Calculated properties

Calculations on Ca1 In1 in I4/mmm with r²SCAN+rVV10 yield a shear modulus of 25 GPa and a Young's modulus of 62 GPa.
Calculations on Ag2 Ca1 In1 in Fm-3m with r²SCAN yield a volume of 21 Å³/atom.
Calculations on Cd1 Hg2 Se3 in Imm2 with r²SCAN+rVV10 yield a density of 7.21 g/cm³, an energy above competing phases of 20 meV/atom and a cohesive energy of 2.21 eV/atom.
Calculations on As1 S1 Sc1 in Pnma (temperature: 300) with r²SCAN+rVV10 (remark: without scattering by electrons) yield a lattice thermal conductivity in its best direction at 300 K by the Boltzmann equation in r2SCAN of 13.35 W/(m K), a mean lattice thermal conductivity with one isotope of each element at 300 K by the Boltzmann equation in r2SCAN of 9.87 W/(m K), a lattice thermal conductivity along a at 300 K by the Boltzmann equation in r2SCAN of 3.49 W/(m K), a lattice thermal conductivity along b at 300 K by the Boltzmann equation in r2SCAN of 13.35 W/(m K) and a lattice thermal conductivity along c at 300 K by the Boltzmann equation in r2SCAN of 12.66 W/(m K).
With TASK, we obtain for Al1 In1 Te3 in Cc a theoretical excess of the least direct gap over the band gap in TASK of 0.31 eV.
Calculations on post-perovskite CaPtO3 with r²SCAN, without spin-orbit coupling, over all directions yield a mean electron mass of 1.27 m_e.
With r²SCAN+rVV10, we obtain for Nb1 O5 Sb1 in C2/c a volume of 12 Å³/atom.
With r²SCAN, we obtain for a (0 4 1)-oriented Ba1 Mg4 Si2 surface in Cmmm a work function of 2.9 eV.
Calculations on Ba3 Bi1 O9 Pb2 in P-1 with r²SCAN yield an energy of formation of -2.0 eV/atom.
With r²SCAN, we obtain for the (001) surface of Sc5SiSe4 in I4/m a work function of 3.1 eV.
Calculations on As2 Ca1 O8 Sn1 in C2/c with r²SCAN yield a volume of 14 Å³/atom.
Calculations on Li2 Si1 Te4 Zn1 in I-42m with AMSET without the carriers' screening of phonons (r²SCAN's bands fitted to HSE06's, with spin-orbit coupling) yield a mobility of electrons at 900 K by AMSET of 31 cm²/(V s), a Seebeck coefficient with 10¹⁹ electrons per cm³ at 900 K by AMSET of -354 μV/K, a mobility of electrons at 900 K by AMSET along the second-best axis of 34 cm²/(V s), a rate at which polar phonons scatter electrons in the pure crystal at 900 K of 150.8 per ps, a share of polar phonons in the pure crystal's scattering of electrons at 900 K of 92 % and a conductivity with 10¹⁹ electrons per cm³ at 900 K by AMSET of 41 S/cm.
With r²SCAN, we obtain for the (10-10) surface of InSiO3 in P-31m a surface energy of 1.0 J/m2.
Calculations on Mg3ZnTe4 in P-43m with derived from AMSET without the carriers' screening of phonons (r²SCAN's bands fitted to HSE06's, with spin-orbit coupling), and from the phonons' Boltzmann equation (r²SCAN+rVV10) yield a peak figure of merit with holes at 900 K for the lattice scaled from 300 K of 0.303.
Calculations on Al1 Nb1 O4 in Cmmm with a calculation of effective masses (r²SCAN on HSE06's structure, without spin-orbit coupling) yield a distance from the electrons' edge to the other spin's of 0.00 eV, an electrons' distance to the next band at their edge of 1.82 eV, a holes' least distance to the next band, among the states near their edge of 0.45 eV, a hole mass in the lightest direction of 1.62 mₑ, a hole mass in the heaviest direction of 1.75 mₑ and a distance from the holes' edge to the other spin's of 0.00 eV.
Calculations on Ag1 Ga1 Te2 in I-42d with r²SCAN with spin-orbit coupling yield a band gap by r2SCAN with spin-orbit coupling of 0.62 eV.
With r²SCAN, we obtain for Au1 C3 Ta2 V2 in P63/mmc a shear modulus of 100 GPa and a Young's modulus of 261 GPa.
With r²SCAN, we obtain for O8 Sn1 Ti3 in Cmmm a theoretical band gap of 2.2 eV.
With r²SCAN, we obtain for SrLu2O4 in Pnma a shear modulus of 78 GPa and a Young's modulus of 196 GPa.
Calculations on a (3 1 -1)-oriented As3 Cd2 Sb1 Sn2 surface in C2 with r²SCAN+rVV10 yield a surface energy of 0.6 J/m2.
With r²SCAN+rVV10, we obtain for Se1 Si1 in Pnma a density of 4.06 g/cm³, an energy above competing phases of 404 meV/atom and a cohesive energy of 3.73 eV/atom.
With r²SCAN, we obtain for a (1 0 2)-oriented Ga4 Sb2 Sn1 Te1 surface in I-42m a surface energy of 0.6 J/m2.
Calculations on a (1 0 0)-oriented O9 V4 surface in Pnma with r²SCAN yield a surface energy of 0.4 J/m2.
Calculations on the (061) surface of Fe7Ni5 in Cmmm with r²SCAN yield a work function of 4.8 eV.
With Boltzmann equation in r²SCAN, we obtain for alpha-Mg2SiO4 a share of the lattice thermal conductivity that is tunnelling between modes at 300 K by the Boltzmann equation in r2SCAN of 4.84 % and a mean width of the phonons, as a share of their frequency, at 300 K by the Boltzmann equation in r2SCAN of 1.18 %.
Calculations on the (110) surface of CaGe2O5 in P-1 with r²SCAN yield a surface energy of 0.7 J/m2.
With GGA-PBEsol, we obtain for BaLaCu10 in Pmmm (wavelength: 555, thickness: 200) a least plasma energy over polarisations of 3.23 eV, a ratio of the second-greatest to the greatest of the three principal plasma energies of 0.62, a reflectance at 555 nm of 49 %, a plasmonic quality −ε1/ε2 at 555 nm of 0.15, a lightness L* of 76.9 and a redness a* of 3.
With r²SCAN+rVV10, we obtain for a (1 0 -1)-oriented Ca2 In1 O6 Ta1 surface in P21/c a surface energy of 1.6 J/m2.
Calculations on Ag1 Al2 Y1 in R-3m with r²SCAN yield a mean ε2 of the transitions between bands from 800 to 2500 nm of 32.6, a mean absorption of a small sphere in water from 700 to 1350 nm of 6.4 μm² per μm³ and a mean absorption of a small sphere in water from 400 to 700 nm of 14.1 μm² per μm³.
Calculations on the (151) surface of LaAg4Si2 in Cmmm with r²SCAN yield a surface energy of 1.1 J/m2.
With AMSET without the carriers' screening of phonons (r²SCAN's bands fitted to HSE06's, with spin-orbit coupling), we obtain for Ga2 In1 Sb3 in Cc a rate at which polar phonons scatter electrons in the pure crystal at 600 K of 4.3 per ps and a share of polar phonons in the pure crystal's scattering of electrons at 600 K of 78 %.
With r²SCAN, we obtain for Mg5ZnO6 in C2/m a density of 4.18 g/cm³, an energy above competing phases of 15 meV/atom and a cohesive energy of 4.99 eV/atom.